First-principles data

Compound, Space group, System, measured, Theory, Surface energy [J/m²]
intermetallic AgAu3Bi2(10-17) surface, R-3m, -, -, r²SCAN+rVV10, 0.94
Cd1 I2 Se3(101) surface, P-1, -, -, r2SCAN, 0.05
intermetallic WPt3(20-1) surface, Cm, -, -, r2SCAN, 2.51
intermetallic Ti2Pd5(310) surface, C2/c, -, -, r2SCAN, 1.84
intermetallic CoNiAl2(210) surface, Fm-3m, -, -, r2SCAN, 2.44
Sr2Pd2In, C2/c, (100) surface, -, r²SCAN+rVV10, 0.87
C(100) surface, Fd-3m, -, "C (diamond, Fd-3m): surface energy = 5 J/m² (freshly cleaved, rounded value)", r2SCAN, 5.18
intermetallic PtHg2(101) surface, P4/mmm, -, -, r2SCAN, 0.76
magnesium hafnium zirconium nitride (MgHfZr4N6), Cmmm, (001) surface, -, r2SCAN, 1.52
lanthanum aluminum iridium oxide (La2AlIrO6), P21/c, (010) surface, -, r2SCAN, 1.63
marcasite-type RuN2(120) surface, -, -, -, r2SCAN, 1.41
scandium titanium oxide (ScTiO3), Pnma, (102) surface, -, r2SCAN, 1.60